Calculated properties

Sc6Ru5Cu in Immm by r²SCAN => reflectance (450 nm) 39 %, reflectance (550 nm) 44 %, reflectance (633 nm) 45 %, reflectance (650 nm) 46 %
IrMn3Te8 in R-3m by r²SCAN + spin-orbit coupling => magnetic anisotropy constant 1.44 MJ/m³, magnetic anisotropy energy 0.96 meV per magnetic atom, magnetic anisotropy field 11 T, magnetic hardness parameter 4.23, bound on the energy product 20 kJ/m³, spin magnetisation 0.32 T
As4S3SiY8 in R-3m by r²SCAN (remark: metallic, and in good metals electrons carry most of the heat) => bulk over shear modulus 1.44, longitudinal sound speed 5.67 km/s, transverse sound speed 3.40 km/s, mean sound speed 3.77 km/s, Debye temperature 391 K, minimum lattice thermal conductivity 0.85 W/(m K)
La12Ni6In in Im-3 by r²SCAN => absorption of a small sphere in water (400 to 700 nm) 19 μm²/μm³, absorption of a small sphere in water (700 to 1350 nm) 4.6 μm²/μm³
C9H4N2O4Pb in P2_1/c by r²SCAN+rVV10 => electrons per atom (filled shells, Pb 6s) 1.9, band centre from the valence band top (filled shells, Pb 6s) -5.38 eV, electrons per atom (filled shells, Pb 6p) 0.9, band centre from the valence band top (filled shells, Pb 6p) -4.19 eV, electrons per atom (filled shells, C 2p) 2.5, band centre from the valence band top (filled shells, C 2p) -5.33 eV
C10H18Cl4CoN2O2 in P-1 by r²SCAN+rVV10 => other spins edge below the valence band top 0.77 eV, other spins edge above the conduction band bottom 1.16 eV
Hf2PdTa2 in I4/mmm by r²SCAN => states at the Fermi level 0.80 per eV per atom
In2Mg3Zn in P4/mmm by r²SCAN => resistivity times mean free path along worst axis 8.83 ×10⁻¹⁶ Ω m²
RbCmS2 in P6_3/mmc by r²SCAN+rVV10 => volume 28.1 Å³/atom
FeMoTa6 in I4/mmm by r²SCAN => log moment slope with log volume 3.95, hydrostatic bulk modulus 207 GPa
K3La3S8Ti in R-3m by r²SCAN+rVV10 => electron mass (in the ab plane) 1.3 m_e, electron mass (along c) 9.5 m_e
Al2Ca2O9Sn2 in Pbcn by r²SCAN => elastic constant (C44) 53.5 GPa, elastic constant (C55) 81.5 GPa, elastic constant (C66) 88.8 GPa
CaScF5 in C2/c by r²SCAN => field gradient Vzz (Ca) -3.28 ×10²¹ V/m², field gradient's asymmetry (Ca) 0.28, quadrupole coupling size (Ca) 3.24 MHz, highest NQR line (Ca) 0.688 MHz, field gradient Vzz (Sc) 4.36 ×10²¹ V/m², field gradient's asymmetry (Sc) 0.70
ZrFeRu2C in P4/mmm by r²SCAN => electrons per atom (filled shells, Zr 4d) 2.8, band centre from the Fermi level (filled shells, Zr 4d) -2.90 eV, electrons per atom (filled shells, Fe 3d) 6.7, band centre from the Fermi level (filled shells, Fe 3d) -2.34 eV, electrons per atom (filled shells, Ru 4d) 7.1, band centre from the Fermi level (filled shells, Ru 4d) -2.87 eV
Pt2SSc6 in P2_1/c by r²SCAN => electrons per atom (filled shells, Sc 3d) 1.8, band centre from the Fermi level (filled shells, Sc 3d) -1.81 eV, electrons per atom (filled shells, Pt 5d) 9.0, band centre from the Fermi level (filled shells, Pt 5d) -3.78 eV, electrons per atom (filled shells, S 3p) 4.7, band centre from the Fermi level (filled shells, S 3p) -5.36 eV
As2Co2O7 in Cm by r²SCAN+U => electron density of states mass 0.39 m_e, effective density of conduction states at 300 K 6.1e+18 per cm³, distance to the next conduction band of its spin 0.80 eV, hole mass 16 m_e, hole density of states mass 18 m_e, effective density of valence states at 300 K 2e+21 per cm³
BHO9P2RbV in P2_1/c by r²SCAN+U => calculated least direct gap 1.58 eV
BiP in C2/m by r²SCAN+rVV10 => mean Bader charge (Bi) 0.25 e, mean Bader charge (P) -0.25 e
Na2S6SnY2 in C2/m by r²SCAN => formation energy -1.65 eV/atom
Rb2CaMnCl6 in Fm-3m by r²SCAN+U+rVV10 => field gradient Vzz (Rb) 0.00 ×10²¹ V/m², field gradient Vzz (Ca) 0.00 ×10²¹ V/m², field gradient Vzz (Mn) 0.00 ×10²¹ V/m², field gradient Vzz (Cl) 5.94 ×10²¹ V/m², field gradient's asymmetry (Cl) 0.00, quadrupole coupling size (Cl) 11.7 MHz
RhTeY3 in P2_1/m by r²SCAN+rVV10 => states at Fermi level with spin-orbit coupling 0.67 per eV per atom
PSb2Sc4Se in P2/m by r²SCAN => field gradient Vzz (P) -0.43 ×10²¹ V/m², field gradient's asymmetry (P) 0.10, field gradient Vzz (Se) -2.63 ×10²¹ V/m², field gradient's asymmetry (Se) 0.12
Al2VZn in I-4m2 by r²SCAN => absorption of a small sphere in water (400 to 700 nm) 9.8 μm²/μm³, absorption of a small sphere in water (700 to 1350 nm) 5.4 μm²/μm³
Cu2F6Fe in P2_1/c by r²SCAN+U => nearest neighbours (Cu–F) 1.88 Å, nearest neighbours (Fe–F) 1.99 Å